- CuAuSn, (001) film, about 13 Å thick: DFT-PBEsol work function φ 4.6 eV
- zirconium titanium silicide (ZrTiSi2) in Pmn21, (100) slab, 7.5 Å thick film: DFT-r2SCAN DOS near EF (about ±0.2 eV) 0.526 states/eV per atom
- Hf3S4Se2 in Cm: HSE06@PBE theoretical VBM–CBM gap 1.5 eV
- MgGeO3 in C2/m, (100) surface, 6.2 Å film: RPBE surface formation energy 0.2 J/m2